Computed values

sodium mercury oxide (Na₂HgO₂) (I4/mmm, #139); r²SCAN; computed widest band gap in the vicinity of the Fermi level 2.076 eV; computed gap between the highest occupied and lowest unoccupied levels 2.076 eV
BiPO5 (Cc), Ge substituting for Bi, 1 in 6; HSE03; computed widest band gap in the vicinity of the Fermi level 2.190 eV; computed gap between the highest occupied and lowest unoccupied levels 0.866 eV; net spin magnetisation per cell 1 μ_B; maximum local spin moment 0.127 μ_B
wurtzite CdS (P63mc), Mn substituting for Cd, 25% Mn; B3LYP; computed widest band gap in the vicinity of the Fermi level 2.181 eV; computed gap between the highest occupied and lowest unoccupied levels 2.181 eV; net spin magnetisation per cell 5 μ_B; maximum local spin moment 4.408 μ_B [measured: undoped CdS (wurtzite, P63mc): band gap = 2.5 eV (bulk)]
AlBP₂ (P3m1, #156); HSE06@PBE; computed widest band gap in the vicinity of the Fermi level 1.347 eV; computed gap between the highest occupied and lowest unoccupied levels 1.347 eV
indium gallium aluminum nitride (InGaAl₄N₆) (Cm, #8), neutral missing nitrogen atom (site 5 of 6), calculated in a cell of 36 atoms; GGA-PBE (remark: doubtful: the moment doesn't fit the electron count, so bands are partly filled on this k-mesh); computed widest band gap in the vicinity of the Fermi level 2.236 eV; computed gap between the highest occupied and lowest unoccupied levels 0.000 eV
Al2TaNbN4O2 (P1), Si substituting for N (site 3 of 4), 1 in 12; HSE06@PBE; computed widest band gap in the vicinity of the Fermi level 1.498 eV; computed gap between the highest occupied and lowest unoccupied levels 1.498 eV; net spin magnetisation per cell 1 μ_B; maximum local spin moment 0.178 μ_B
wurtzite BeO, biaxially strained by +2.4% in the (0001) plane; HSE06@PBE; computed widest band gap in the vicinity of the Fermi level 8.781 eV; computed gap between the highest occupied and lowest unoccupied levels 8.781 eV [measured: unstrained BeO (wurtzite, P63mc): band gap = 10.63 eV (77 K, direct)]
GeC7 (P-43m); HSE06@PBE; computed widest band gap in the vicinity of the Fermi level 3.481 eV; computed gap between the highest occupied and lowest unoccupied levels 3.481 eV